r2SCAN+rVV10 predicts that a shorted capacitor of tetragonal (P4mm) BaTiO3 (001) between Ru(0001) electrodes (11 cation planes thick, ending in BaO, hcp Ru strained to fit the film, single domain) (remark: not checked against measurements) has a mean out-of-plane polar cation-anion offset in the bulk of 0.14 Å.
r2SCAN+rVV10 gives a polar orthorhombic Hf0.5Zr0.5O2(111) thin film (space group Pca2_1) with platinum (111) top and bottom electrodes shorted together (6 cation planes thick, ordered alloy, fcc Pt strained to fit the film, abrupt single-domain model, polarization counted from cubic fluorite, with Y in place of all the outermost cations and 1/2 O removed for each outermost cation at its top interface, polarized toward the top interface) (remark: not checked against measurements) a mean out-of-plane polar cation-anion offset in the bulk of 0.17 Å.
r2SCAN+rVV10 gives wurtzite Al0.86B0.14N(0001) sandwiched between short-circuited W-terminated WN(0001) electrodes (8 cation planes thick, ordered alloy with zigzag chains of the rarer cation, NiAs-type WN strained to fit the film, single domain) (remark: not checked against measurements) a mean out-of-plane polar cation-anion offset in the bulk of 0.56 Å.
r2SCAN+rVV10 predicts that a short-circuited metal-ferroelectric-metal capacitor of P4mm PbTiO3(001) with NbO2-terminated SrNbO3(001) as the metal (17 cation planes thick, ending in PbO, cubic perovskite SrNbO3 strained to fit the film, started as one domain, polarity named as it started) (remark: not checked against measurements) has a mean out-of-plane polar cation-anion offset in the bulk of 0.41 Å.